DFT results

An ordered monolayer of the sulfonic acid C4H10O3S (R-SO3H → RSO3* + ½ H2, R = butyl) on bare Ir(111) (5.24 molecules per nm², 1 per cell) was studied in rev-vdW-DF2 (remark: this kind of calculation missed its lab check; such tilts were far too large), where its tail-group tilt (from surface normal) equals 38 deg.

An ordered monolayer of the phosphonic acid C10H6F17O3P (R-PO(OH)2 → RPO3H* + ½ H2, R = 1H,1H,2H,2H-perfluorodecyl) on (111) face of bare nickel (2.4 molecules per nm², 1 per cell) was studied in rev-vdW-DF2 (remark: this kind of calculation missed its lab check; such tilts were far too large), where its tail-group tilt (from surface normal) equals 57 deg.

Within rev-vdW-DF2, an ordered monolayer of the phosphonic acid C4H11O3P (R-PO(OH)2 → RPO3* + H2, R = butyl) on adsorbate-free NiAl(110) (4.33 molecules per nm², 1 per cell) (remark: this kind of calculation missed its lab check; such tilts were far too large) is found to have a tail-group tilt (from surface normal) of 44 deg.

Within rev-vdW-DF2, an ordered monolayer of the amine C10H6F17N (R-NH2 → RNH2*, R = 1H,1H,2H,2H-perfluorodecyl) on unpassivated (0001) face of hexagonal La2O3 (2.49 molecules per nm², 1 per cell) (remark: this kind of calculation missed its lab check; such tilts were far too large) is found to have a tail-group tilt (from surface normal) of 49 deg.

An ordered monolayer of the phosphonic acid C10H6F17O3P (R-PO(OH)2 → RPO3H* + ½ H2, R = 1H,1H,2H,2H-perfluorodecyl) on (0001) face of bare cobalt (3.17 molecules per nm², 1 per cell) was studied in rev-vdW-DF2 (remark: this kind of calculation missed its lab check; such tilts were far too large), where its tail-group tilt (from surface normal) equals 43 deg.

Within rev-vdW-DF2, an ordered monolayer of the phosphonic acid C11H26NO3P (R-PO(OH)2 → RPO3H* + H*, R = 11-aminoundecyl, H* on a surface anion) on adsorbate-free GaN(10-10) (3.04 molecules per nm², 1 per cell) (remark: this kind of calculation missed its lab check; such tilts were far too large; protons moved, so the layer isn't quite the equation's product) is found to have a tail-group tilt (from surface normal) of 59 deg.

Within rev-vdW-DF2, an ordered monolayer of the phosphonic acid C4H11O3P (R-PO(OH)2 → RPO3H* + H*, R = butyl, H* on a surface anion) on adsorbate-free RuO2(110) (2.55 molecules per nm², 1 per cell) (remark: this kind of calculation missed its lab check; r2SCAN+rVV10's magnetism here may be an artefact; such tilts were far too large; without spin, though the layer may be magnetic) is found to have a tail-group tilt (from surface normal) of 89 deg.

Within rev-vdW-DF2, an ordered monolayer of the phosphonic acid C4H11O3P (R-PO(OH)2 → RPO3H* + H*, R = butyl, H* on a surface anion) on bare m-HfO2(001) surface (3.79 molecules per nm², 1 per cell) (remark: this kind of calculation missed its lab check; such tilts were far too large; includes a rearrangement of the surface) is found to have a tail-group tilt (from surface normal) of 38 deg.

An ordered monolayer of the sulfonic acid C6H6O3S (R-SO3H → RSO3* + H*, R = phenyl, H* on a surface anion) on bare tetragonal SrTiO3(001), SrO-ended (3.3 molecules per nm², 1 per cell) was studied in rev-vdW-DF2 (remark: this kind of calculation missed its lab check; such tilts were far too large), where its tail-group tilt (from surface normal) equals 21 deg.

An ordered monolayer of the aminosilane C16H21NSi (O-H* + R-SiMe2(NMe2) → O-SiMe2R* + HNMe2, R = biphenyl-4-yl) on 4H-SiC(0001):OH, with a 1:1 ratio of OH to top-layer Si atoms (2.04 molecules per nm², 1 per cell) was studied in rev-vdW-DF2 (remark: this kind of calculation missed its lab check; on the hexagonally stacked one of this polytype's two terraces; such tilts were far too large; the reference surface relaxed to a lower form), where its tail-group tilt (from surface normal) equals 54 deg.

An ordered monolayer of the phosphonic acid C11H25O4P (R-PO(OH)2 → RPO3H* + ½ H2, R = 11-hydroxyundecyl) on (111) face of bare platinum (5 molecules per nm², 1 per cell) was studied in rev-vdW-DF2 (remark: this kind of calculation missed its lab check; such tilts were far too large; includes a rearrangement of the surface), where its tail-group tilt (from surface normal) equals 34 deg.

Within rev-vdW-DF2, an ordered monolayer of the carboxylic acid C7HF5O2 (R-COOH → RCOO* + ½ H2, R = pentafluorophenyl) on adsorbate-free TiN(100) (2.8 molecules per nm², 1 per cell) (remark: this kind of calculation missed its lab check; such tilts were far too large) is found to have a tail-group tilt (from surface normal) of 48 deg.

Within rev-vdW-DF2, an ordered monolayer of the silanetriol C6H3F5O3Si (O-H* + R-Si(OH)3 → O-Si(OH)2R* + H2O, R = pentafluorophenyl) on β-Si3N4(0001) terminated with 6.0 OH nm⁻² and 6.0 NH nm⁻² (2 molecules per nm², 1 per cell) (remark: this kind of calculation missed its lab check; such tilts were far too large; the silanes aren't cross-linked) is found to have a tail-group tilt (from surface normal) of 58 deg.